Simulation summary

Task: estimate the r²SCAN result for V_O with 2 added H near the m-HfO2(001)/a-SiO2 interface (0.2 Å from interface 1, on the monoclinic HfO2 side) (remark: one site in one model; one charge is only metastable; the passivant doesn't stay bonded at the defect; the defect moves or rebonds away from this site; a nearby site is lower; a lower state of another sort isn't counted; the same calculation in HSE06 missed its lab check).
Answer: transition level above valence band of monoclinic HfO2 (+4/+3) 4.95 eV